Calculated properties

formula & space group & system & method & remark & result \\
\hline
Ag2CdGeSe2Te2 & C2 & +1% uniaxial strain along [010], other dimensions held & BLYP & - & energy difference ΔE with respect to the unstrained lattice 0.366 meV atom⁻¹; applied uniaxial stress (σ > 0 for tension) 0.434 GPa \\
Sr4As2ClBr & P2/m & - & SevenNet-l3i5 (machine-learned potential) & without LO-TO splitting & highest phonon wavenumber at q = 0 (without LO–TO splitting) 156 cm^-1 \\
PbSnZn2Te4 & I-4 & - & HSE12+SOC & - & theoretical E_gap 0.9 eV \\
NiNb & P21/m & on the lattice of NiHf & DFT (PBEsol) & - & mean nearest-neighbour (NN) spacing 2.568 Å; Nb-site bond length averaged over the 7 nearest neighbours 2.675 Å \\